When the (001) surface of CuAl2 (I4/mcm) (C16 structure, 16.8 Å slab, relaxed in the 1×1 cell, cut between atomic planes 1.20 Å apart, with Cu outermost on one side and Al on the other, on the side cut with Al outermost, for the Cu atom 0.94 Å below the outermost atom) is calculated with r2SCAN meta-GGA, the shortest Cu-Cu distance is 2.446 Å.